- diamond cubic silicon, nearest-neighbor Ge_Si–N_i pair, N↑ − N↓ equivalent to 1 μB at q = 0 and 0 μB at q = -1, higher-lying local minimum at q = 0: DD-r²SCAN mass-weighted displacement ΔQ between the charge states (0/-1) 2.05 amu^½ Å, largest displacement of an atom between the charge states (0/-1) 0.39 Å
- interstitial-type O defect near the boundary of non-crystalline Al2O3 on non-crystalline InGaZnO4, host a-Al2O3, depth from interface 2: 5.0 Å, bonded neighbors: 1 O at q = +2, 3 Al at q = -2: HSE (remark: one site in one model; the glass itself may hold the carrier; not converged with the cell's size; its depth differs with its charge; this method missed its lab check; includes rebonding) mass-weighted displacement ΔQ between the charge states (+2/0) 22.0 amu^½ Å
- IGZO (#10), nearest-neighbor V_In–H_i pair, cation-ordered structure, In site coordinated by 6 O, average distance 2.19 Å, total magnetic moment 1 μB for q = +1 and 0 μB for q = 0: HSE (remark: one charge is never the lowest (negative U)) mass-weighted displacement ΔQ between the charge states (+1/0) 3.45 amu^½ Å, largest displacement of an atom between the charge states (+1/0) 0.25 Å
- MgO (Fm-3m), C on O's site, net spin 0 μB at charge +6 and 1 μB at charge +5: HISS (remark: it has rearranged away from the named sites; one charge is never the lowest (negative U); an unsure charge correction) mass-weighted displacement ΔQ between the charge states (+6/+5) 1.95 amu^½ Å, largest displacement of an atom between the charge states (+6/+5) 0.22 Å
- 4H-silicon carbide, nearest-neighbor P_Si–V_C pair, kk configuration on the C and Si sublattices, M = 1 μ_B (q = +2) and 0 μ_B (q = +1), metastable structure at q = +1: DD-r²SCAN mass-weighted displacement ΔQ between the charge states (+2/+1) 1.20 amu^½ Å, largest displacement of an atom between the charge states (+2/+1) 0.11 Å
- low quartz (silica), nearest-neighbor C_O–P_Si pair, N↑ − N↓ equivalent to 1 μB at q = +2 and 2 μB at q = +1, higher-lying local minimum at q = +1: HISS (remark: one charge is never the lowest (negative U); it has rearranged away from the named sites; the pair isn't bound at some charges) mass-weighted displacement ΔQ between the charge states (+2/+1) 10.51 amu^½ Å, largest displacement of an atom between the charge states (+2/+1) 0.74 Å
- zincblende zinc selenide, Cr_Zn, net magnetization 4 μB (q = 0), 5 μB (q = -1): r²SCAN mass-weighted displacement ΔQ between the charge states (0/-1) 2.85 amu^½ Å, largest displacement of an atom between the charge states (0/-1) 0.10 Å
- wurtzite gallium nitride (#186), nearest-neighbor Ge_Ga–V_N pair, N↑ − N↓ equivalent to 0 μB at q = +2 and 1 μB at q = +1, higher-lying local minimum at q = +1: r²SCAN (remark: the pair isn't bound at some charges) mass-weighted displacement ΔQ between the charge states (+2/+1) 3.61 amu^½ Å, largest displacement of an atom between the charge states (+2/+1) 0.23 Å